DFT results

We ran PET-OMAD-S+D3(BJ) (machine-learned potential) on rhombohedral ordered In0.6Al0.4As in R3m, no. 160 (biaxially strained by -1% in the (0001) plane) and found that its strain energy per atom is 1.900 meV/atom and its avg. in-plane stress (+ = tension) is -1.250 GPa.

We ran DFT-PBE on ScIn2GaN4 in Cmmm (+2.4% biaxial strain in the (001) plane) and found that its strain energy per atom is 10.03 meV/atom and its avg. in-plane stress (+ = tension) is 5.291 GPa.

We ran PET-MAD-S 1.6 (machine-learned potential) on cubic La2O3 in Ia-3, no. 206 (biaxially strained by +1.6% in the (111) plane) and found that its strain energy per atom is 4.715 meV/atom and its avg. in-plane stress (+ = tension) is 2.560 GPa.

We ran DFT-PBEsol on trigonal AlGaNAs in P3m1, no. 156 (+4.5% axial strain along [1-100] at fixed cross-section) (remark: doubtful) and found that its strain energy per atom is 12.44 meV/atom.

We ran MACE-MPA-0 (machine-learned potential) on tetragonal TiHfPb2O6 in I4/m, no. 87 (uniaxial [100] strain of -3%) and found that its strain energy per atom is 7.400 meV/atom and its uniaxial stress σ (positive in tension) is -5.971 GPa.

When WMn2Sn in Fm-3m (+3.6% biaxial strain in the (001) plane, other dimensions held) is calculated with PET-MAD-S 1.6 (machine-learned potential), the strain energy per atom is 53.71 meV/atom and the avg. in-plane stress (+ = tension) is 16.35 GPa.

We ran rigid-ion Morse (force field) on rhombohedral Sn2ZnMgO6 in R3, no. 146 (biaxially strained by +1% in the (0001) plane) and found that its strain energy per atom is 2.401 meV/atom and its avg. in-plane stress (+ = tension) is 3.356 GPa.

We ran rigid-ion Morse (force field) on MgZn2O3 in Cm (-1% uniaxial strain along [010]) and found that its strain energy per atom is 0.369 meV/atom and its uniaxial stress σ (positive in tension) is -1.007 GPa.

When Ta3NbV2N6 in P321 (-1.6% biaxial strain in the (0001) plane) is calculated with PET-OMat-S (machine-learned potential), the strain energy per atom is 10.76 meV/atom and the avg. in-plane stress (+ = tension) is -10.18 GPa.

We ran PET-OMat-S (machine-learned potential) on rhombohedral ordered Mg0.4Zn0.6O in R3m, no. 160 (biaxially strained by -2.4% in the (0001) plane) and found that its strain energy per atom is 10.91 meV/atom and its avg. in-plane stress (+ = tension) is -6.028 GPa.

When rhombohedral LiOH in R3m, no. 160 (uniaxial [0001] strain of -4.5%) is calculated with DFT-PBEsol, the strain energy per atom is 5.532 meV/atom and the uniaxial stress σ (positive in tension) is -4.713 GPa.

When monoclinic GaInPAs in Pm, no. 6 (biaxially strained by +1.2% in the (100) plane) is calculated with DFT-PBEsol, the strain energy per atom is 1.924 meV/atom and the avg. in-plane stress (+ = tension) is 1.172 GPa.

When orthorhombic AlCu2Ag in Imm2, no. 44 (-2.4% axial strain along [001] at fixed cross-section) is calculated with EAM (force field), the strain energy per atom is 3.437 meV/atom and the uniaxial stress σ (positive in tension) is -3.122 GPa.

We ran PBEsol+D3(BJ) on rhombohedral Bi2S3 in R-3m, no. 166 (uniaxial [11-20] strain of +2%) and found that its strain energy per atom is 2.110 meV/atom and its uniaxial stress σ (positive in tension) is 1.379 GPa.

When B27 TiSi (biaxially strained by +1.6% in the (010) plane) is calculated with PET-MAD-S 1.6 (machine-learned potential), the strain energy per atom is 6.033 meV/atom and the avg. in-plane stress (+ = tension) is 4.115 GPa.

We ran PET-OMat-S (machine-learned potential) on hexagonal AlTi3HfN3 in P-6m2, no. 187 (uniaxial [11-20] strain of -1%) and found that its strain energy per atom is 1.126 meV/atom and its uniaxial stress σ (positive in tension) is -3.037 GPa.